r2SCAN meta-GGA gives intermetallic IrAl$_2$(110) (Fm$\bar{3}$m, no. 225) a work function Φ of 4.54 eV.
r2SCAN meta-GGA predicts that the (100) surface plane of tantalum niobium iron germanide (TaNb$_4$Fe$_4$Ge$_4$) (I4/m, no. 87) has a work function Φ of 4.44 eV.
DFT-LDA gives intermetallic Y$_3$FeNi(001) (C2/m, no. 12) (nonmagnetic calculation) a work function Φ of 3.12 eV.
r2SCAN meta-GGA gives intermetallic MnCu(101) (P4/mmm, no. 123) a work function Φ of 4.54 eV.
r2SCAN meta-GGA gives intermetallic CoPd(100) (Cmcm, no. 63) a work function Φ of 4.56 eV.
r2SCAN meta-GGA predicts that the (001) surface plane of chromium germanide (CrGe$_2$) (I4/mcm, no. 140) has a work function Φ of 3.70 eV.
r2SCAN meta-GGA gives the (10$\bar{1}$4) surface plane of manganese cobalt silicide (Mn$_2$Co$_4$Si) (R$\bar{3}$m, no. 166) a work function Φ of 4.01 eV.
r2SCAN meta-GGA gives intermetallic LiPt$_2$Al(001) (P4/mmm, no. 123) a work function Φ of 3.44 eV.
r2SCAN meta-GGA predicts that the (0001) surface plane of zirconium titanium carbide (ZrTi$_3$C$_2$) (P$\bar{3}$m1, no. 164) has a work function Φ of 3.73 eV.
r2SCAN meta-GGA gives intermetallic YCoAl$_4$(001) (Pmma, no. 51) (nonmagnetic calculation) a work function Φ of 3.67 eV.
r2SCAN meta-GGA predicts that the (10-2) surface of Ca6Mg3Al (P21/m) has a work function Φ of 3.25 eV.
r2SCAN meta-GGA gives intermetallic Mn$_2$Fe$_5$($\bar{1}$11) (P$\bar{1}$, no. 2) a work function Φ of 3.95 eV.
r2SCAN meta-GGA predicts that intermetallic V$_4$Rh(20$\bar{1}$) (C2/m, no. 12) has a work function Φ of 3.93 eV.
DFT (PBEsol) gives the (01$\bar{1}$5) surface plane of lanthanum ruthenium germanide (La$_2$Ru$_3$Ge) (R$\bar{3}$m, no. 166) a work function Φ of 3.17 eV.
r2SCAN meta-GGA predicts that the (0001) surface of Ti2WCo9 (P-3m1) has a work function Φ of 4.85 eV.
r2SCAN meta-GGA predicts that the (010) surface of Co3Si (Cmcm) has a work function Φ of 4.66 eV.
r2SCAN meta-GGA gives the (10-10) surface of NbCr2GaC2 (P63/mmc) a work function Φ of 4.18 eV.
DFT (PBEsol) predicts that the (190) surface plane of zirconium oxide (Zr$_3$O) (Cmc2$_1$, no. 36) has a work function Φ of 3.09 eV.
r²SCAN+rVV10 predicts that the (10-14) surface of Pd3Sn2S2 (R-3m) has a work function Φ of 4.72 eV.
DFT (PBEsol) gives the (110) surface of LaCo4Ru (Cmmm) a work function Φ of 2.77 eV.
r2SCAN meta-GGA predicts that the (013) surface plane of titanium nickel phosphide (TiNiP) (Pnma, no. 62) (nonmagnetic calculation) has a work function Φ of 4.05 eV.
DFT (PBEsol) gives intermetallic Nb$_2$V$_4$InSn(113) (P4/mmm, no. 123) a work function Φ of 4.32 eV.
r2SCAN meta-GGA gives the (10$\bar{1}$3) surface plane of titanium tantalum boride (TiTaB$_4$) (P6/mmm, no. 191) a work function Φ of 4.19 eV.
r2SCAN meta-GGA gives the (010) surface plane of hafnium tantalum mercury silicide (Hf$_2$Ta$_2$HgSi) (F222, no. 22) a work function Φ of 3.53 eV.